Simulation summary

formula	symmetry	case	method	remark	result
Ti2Co3Al2 intermetallic	R3m, no. 160	(11-20)-oriented surface, 6.9 Å film	DFT-r2SCAN	doubtful: the cells may differ in a second way, such as a distortion that only some of them made, so their differences needn't come from the stated change	average DOS within approximately ±0.2 eV of the Fermi level 0.659 states/eV per atom
ZrAgZn2 intermetallic	P4/mmm, no. 123	substitutional Cu impurity at the Zn site (Cu_Zn), 1 in 16	PET-OMAD-S (machine-learned potential)	-	substitutional energy 0.37 eV